{"compound": "SiSn", "space_group": "#8", "method": "LDA", "remark": "doubtful", "near-Fermi-level density of states (DOS, window half-width ≈ 0.2 eV) [states/eV per atom]": 0.070}
{"compound": "yttrium oxytungstate", "space_group": "#41", "system": "same cell size and shape as Bi2WO6", "method": "PBEsol", "remark": "doubtful", "electron band mass [m_0]": 3.20}
{"compound": "PbMgO2", "space_group": "#129", "method": "AM05", "formation energy per atom [eV/atom]": -1.56}
{"compound": "LiPbGe", "space_group": "#194", "method": "r2SCAN", "remark": "without LO-TO splitting", "ω_max(Γ) [1/cm]": 286}
{"compound": "Ga4TeSeS2", "space_group": "P3m1", "method": "GW (G0W0 from PBE)", "theoretical electronic band gap [eV]": 1.33}
{"compound": "CaNi2Ge2", "space_group": "#139", "method": "PBEsol", "near-Fermi-level density of states (DOS, window half-width ≈ 0.2 eV) [states/eV per atom]": 0.613, "orientationally averaged unscreened plasma frequency [eV]": 5.312, "in-plane Drude plasma frequency [eV]": 5.305, "bare c-axis plasma frequency ωp,c [eV]": 5.327, "ρ0λ averaged over transport directions [10⁻¹⁶ Ω m²]": 9.553, "basal-plane ρλ [10⁻¹⁶ Ω m²]": 8.935}
{"compound": "Fe3Ni5Zn2", "space_group": "#123", "system": "(001) in-plane biaxial strain of -1.5%", "method": "PBE", "volume per atom [Å³/atom]": 11.5}
{"compound": "cubic K2SnBr6", "space_group": "Fm-3m", "method": "LDA", "volume per atom [Å³/atom]": 29.9}
{"compound": "LaPd2Ge2", "space_group": "#139", "system": "under 8 GPa pressure", "method": "r2SCAN+rVV10", "near-Fermi-level density of states (DOS, window half-width ≈ 0.2 eV) [states/eV per atom]": 0.477}
{"compound": "ScInN2", "space_group": "#123", "system": "+0.5% [001] uniaxial strain", "method": "PET-MAD-S 1.6 (machine-learned potential)", "ΔE vs. the undeformed cell [meV per atom]": 0.239, "tension-positive uniaxial stress [GPa]": 1.258}
{"compound": "Sc2NiSe4", "space_group": "#227", "method": "PBEsol", "remark": "not the ground state", "net magnetic moment μ [μ_B/atom]": 0.21}
{"compound": "boron nitride", "space_group": "#187", "method": "r2SCAN", "remark": "doubtful: it includes the strain energy of another functional's geometry", "total energy with respect to the P63/mmc structure [meV per atom]": -1.74}